Compound; Symmetry; System; Method; Result
Sr3Al2SnGe; Imm2, no. 44; Ge_Al^0 (next to 1 Al and 2 Ge), pure-element reservoirs, 35-atom supercell; GGA-PBEsol; E_form -0.3 eV
Sr4Ni3PdSe8; C2/m, no. 12; -; GGA-PBEsol; cell volume per atom 24 Å3/atom
Ti6ZnAs2(10-10); P-62m, no. 189; 11.9 Å slab; r2SCAN+D3(BJ); surface energy per unit area 2.5 J/m²
Ta4CuTe4Se4; I-4m2; neutral Cu interstitial, 26-atom cell; r2SCAN meta-GGA; max. displacement of host atoms 0.230 angstrom